crystal	case	functional	remark	quadrupole coupling C_Q of ⁶⁷Zn [MHz]
melt-quenched amorphous InGaZnO<sub>4</sub> (quench rate 270 K/ps)	Zn atom (bonded to 4 O; to 3 O without the defect; 3.68 Å from the defect) at interstitial H (charge -1; as a hydroxyl; nearest metals Zn at 2.4 Å, Ga at 2.4 Å, Ga at 2.8 Å, Ga at 3.4 Å and Ga at 3.6 Å)	HSE06 on r2SCAN geometries	such values missed their lab check; a learned potential made the glass; metals trap two of the electrons, and in HSE06 such forms are almost never as stable as charge +1; includes a lasting rearrangement of the glass	41.6